Simulation summary

Calculations on the band of the symmetric C-H stretch of CH3 bonded to N (mixed with the C-H stretch of CH3 bonded to N; 6 modes per cell) at the reacting site after the step Hf-O-H* + Hf(NMe2)4 → Hf-O-Hf(NMe2)3* + HNMe2 (earlier: HfCl4 binds at O-H and loses Cl as HCl, then H2O replaces the grafted group's Cl with OH, releasing HCl (three times)) on α-cristobalite SiO2(101) slab bearing 4.9 single silanols (≡Si-OH) per square nanometer of surface (cell area 1.6 nm²) with r2SCAN+rVV10 (remark: not checked against measurements; the product may have lower forms) yield an infrared intensity (per cell, field normal to the surface) of 190 km/mol.